Calculations on the reaction Ge (adatom) + Si (top layer) → Ge (top layer) + Si (adatom) (an adatom's exchange into the top layer) on clean Si(001)-(2×1) surface, εxx = εyy = −1.5% (2.29 nm² surface cell) with r2SCAN+rVV10 (remark: a bare dimer is flat rather than buckled in some state; its electronic state is in doubt) yield a ZPVE correction to the activation barrier of -0.03 eV.
Calculations on the reaction O-SiH3* + N2H4 → O-SiH2(NHNH2)* + H2 (co-reactant's ligand exchange; following O-H* + SiH3(NiPr2) → O-SiH3* + HNiPr2; the grafted Si is bonded to one O of the surface) on hydroxylated α-cristobalite SiO2(101) with 4.9 single silanols per nm² (1.63 nm² surface cell) with r2SCAN+rVV10 yield a change in activation energy on including ZPE, with the adsorbed state as the initial state of -0.13 eV, a ΔZPE of the transition state relative to the separated reactants of -0.02 eV, a ΔZPE_ads before reaction of 0.10 eV and a change in the reaction energy on including ZPE, for separated reactants going to separated products of -0.17 eV.
Calculations on the reaction CH3(g) + H* → CH4(g) (abstraction by a radical) at a surface Si atom at a step's edge on H-covered 4H-SiC(000-1) with bilayer steps (2.62 nm² cell) with r2SCAN+rVV10 yield a change in activation energy on including ZPE, with the adsorbed state as the initial state of -0.03 eV, a ΔZPE of the transition state relative to the separated reactants of 0.01 eV, a ΔZPE_ads before reaction of 0.03 eV and a change in the reaction energy on including ZPE, for separated reactants going to separated products of 0.16 eV.
Calculations on the etch step H2O2(g) → H2O (near the surface, with no covalent bond to it) + O (on its neighbour Si and the site's own Si), with the surface's Si-Si (the named bond) parted (the first reaction of H2O2 near the Si-Si back bond of (*Si)2Si(OH)2; once the site has reacted with 1 H2O) on mono-H-terminated Si(111), one H per top-layer Si (1.15 nm² surface cell) with r2SCAN+rVV10 yield a ZPE(TS) − ZPE(adsorbed state) of -0.05 eV, a zero-point correction to the apparent activation barrier, measured from the separated reactants of 0.03 eV, a zero-point energy correction to the pre-reaction adsorption energy of 0.07 eV and a ΔZPE of reaction (separated reactants → product) of 0.07 eV.
Calculations on the reaction Sn (second layer) + Si (top layer) → Sn (top layer) + Si (second layer) (direct exchange between the top two layers; the two bonded atoms swap places directly, with no adatom or vacancy to help) on clean Si(001)-(2×1) surface, εxx = εyy = +3.0% (2.51 nm² surface cell) with r2SCAN+rVV10 yield a ZPVE correction to the activation barrier of -0.03 eV and a zero-point vibrational energy (ZPVE) correction to the reaction energy of 0.00 eV.
With r2SCAN+rVV10, we obtain for the etch step (*Ge)2GeF2 + HF(g) + NH3(g) → (*Ge)GeF3 + *GeH + NH3(g) (HF breaking the Ge-Ge back bond, with NH3 as the proton's relay; once the site has reacted with 1 HF) on (111) surface of germanium with every outermost atom terminated by a single hydrogen atom (1.25 nm² surface cell) a ΔE_ZPE, adsorbed reactant to TS of -0.10 eV, a ZPE(TS) − ZPE(separated reactants) of 0.06 eV, a ΔZPE for co-adsorption of both molecules prior to reaction of 0.16 eV and a ZPVE term in ΔEr (sep. reactants → sep. products) of 0.01 eV.
With r2SCAN+rVV10, we obtain for the etch step (*N)Si(OH)3 + H2O(g) → *NH + Si(OH)4(g) (H2O breaking the last Si-N back bond; once the site has reacted with 2 H2O) on Si3N4(0001) (β phase) covered by NH2 at 6.0 per nm² and NH at 6.0 per nm² (1.50 nm² surface cell) a ZPE(TS) − ZPE(adsorbed state) of -0.08 eV, a zero-point correction to the apparent activation barrier, measured from the separated reactants of 0.02 eV, a zero-point energy correction to the pre-reaction adsorption energy of 0.1 eV and a zero-point correction to ΔEr, non-interacting reactants to non-interacting products of 0.04 eV.
Calculations on the etch step *NbO + *F → NbOF(g) (the Nb is an adatom, and takes F from the terrace) on Nb(110) with 0.8 F per nm² on its terrace (1.23 nm² cell) with r2SCAN+rVV10 yield a zero-point vibrational energy correction to the activation barrier of -0.02 eV.
With r2SCAN+rVV10, we obtain for the etch step CH3F(g) → CH3 (on 2 Cu) + F (on 2 Cu) (CH3F breaking its C-F bond) on bare Cu(100) (1.01 nm² cell) a ZPE(TS) − ZPE(adsorbed state) of -0.13 eV, a zero-point correction to the apparent activation barrier, measured from the separated reactants of -0.11 eV, a zero-point energy correction to the pre-reaction adsorption energy of 0.02 eV and a ΔZPE of reaction (separated reactants → product) of -0.10 eV.
Calculations on the etch step *MoF3 + *F → MoF4(g) (the Mo is an adatom, and takes F from the terrace) on Mo(110) whose terrace holds 0.9 F atoms per nm² (1.12 nm² surface cell) with r2SCAN+rVV10 (remark: a structure isn't fully relaxed) yield a zero-point vibrational energy correction to the activation barrier of -0.01 eV.
Calculations on the reaction Cl* + H* → HCl(g) (recombinative desorption) at the two atoms of one dimer (Ge-Cl and Ge-H) on Ge0.875Sn0.125(001)-(2×1) with H background coverage around the reaction site, fully strained to Ge (−1.9%) (2.56 nm² surface cell) with r2SCAN+rVV10 (remark: one random arrangement of the alloy) yield a ZPVE correction to the activation barrier of -0.06 eV and a ZPE contribution to the reaction energy, taken to the separated products of -0.06 eV.
With r2SCAN+rVV10, we obtain for the reaction PH3(g) → PH2* + H* (dissociative adsorption; PH2 goes to the Al atom and H to the As atom) at two bonded surface atoms (bare Al and bare As) on clean AlAs (110) (1.36 nm² surface cell) a change in activation energy on including ZPE, with the adsorbed state as the initial state of -0.12 eV, a ΔZPE of the transition state relative to the separated reactants of -0.04 eV, a ΔZPE_ads before reaction of 0.08 eV and a ΔZPE of reaction (separated reactants → product) of 0.03 eV.
With r2SCAN+rVV10, we obtain for the ligand transfer O* + CCl4 → O-CCl3* + Cl*, which hands Cl to a top Mg atom (originally bonded to 5 O) on adsorbate-free MgO(100) (1.41 nm² surface cell) (remark: a structure isn't fully relaxed; its electronic state is in doubt; the saddle may be that of another motion) a ZPE(TS) − ZPE(adsorbed state) of -0.02 eV and a zero-point correction to the apparent activation barrier, measured from the separated reactants of 0.00 eV.
Calculations on the reaction O-H* + SiMe3(NMe2) → O-SiMe3* + HNMe2 (first ligand exchange) on hydroxylated monoclinic ZrO2(-111), with 4.5 bridging OH per nm² (1.33 nm² cell) with r2SCAN+rVV10 yield a change in activation energy on including ZPE, with the adsorbed state as the initial state of 0.04 eV, a ΔZPE of the transition state relative to the separated reactants of 0.04 eV, a ΔZPE_ads before reaction of 0.00 eV and a change in the reaction energy on including ZPE, for separated reactants going to separated products of 0.05 eV.
With r2SCAN+rVV10, we obtain for the reaction CH3* → CH2* + H* (decomposition of an adsorbed fragment; the group's H moves to a surface C atom that is bonded to its site) at the two atoms of one dimer (C-CH3 and bare C) on otherwise H-covered diamond(001)-2×1 (1.01 nm² cell) a ZPVE correction to the activation barrier of -0.16 eV and a zero-point vibrational energy (ZPVE) correction to the reaction energy of -0.06 eV.
With r2SCAN+rVV10, we obtain for the reaction HfCl4 → HfCl3* + Cl* (dissociative adsorption) on clean (111) surface of Rh (0.99 nm² surface cell) (remark: r2SCAN+rVV10's magnetism here may be an artefact) a change in activation energy on including ZPE, with the adsorbed state as the initial state of -0.01 eV, a ΔZPE of the transition state relative to the separated reactants of 0.01 eV, a ΔZPE_ads before reaction of 0.02 eV and a ΔZPE of reaction (separated reactants → product) of 0.01 eV.
Calculations on the etch step *NiBr + *Br → NiBr2(g) (the Ni is an adatom, and takes Br from the terrace) on NiAl(110) with 1.1 Br per nm² on its terrace (0.92 nm² cell) with r2SCAN+rVV10 yield a zero-point vibrational energy correction to the activation barrier of -0.01 eV.
With r2SCAN+rVV10, we obtain for the reaction CH3(g) + H* → CH4(g) (abstraction by a radical) at a surface Ga atom on GaN(0001) with adsorbed H (H-covered to 0.75 monolayer, 1.05 nm² periodic surface cell) a change in activation energy on including ZPE, with the adsorbed state as the initial state of -0.05 eV, a ΔZPE of the transition state relative to the separated reactants of 0.06 eV, a ΔZPE_ads before reaction of 0.12 eV and a change in the reaction energy on including ZPE, for separated reactants going to separated products of 0.20 eV.